DFT results

Compound	Space group	Functional	ΔE_f [eV atom⁻¹]
tetragonal GeMg4O5	I4/mmm	MACE-MPA-0 (machine-learned potential)	-2.3